Mn1 Nb1 O8 P2 (space group P2₁/m) was studied in r2SCAN+U shifted to the HSE06 gap, where its theoretical onset energy in excess of the band gap E_g equals 0.05 eV, its E_onset (direct absorption, α = 10/μm) equals 5.40 eV, its optical absorption coefficient for vertical transitions at a wavelength of 589 nm equals 0.60 per μm and its η_max of an ideal 0.5 μm thick solar cell (direct transitions only) equals 14.8 %.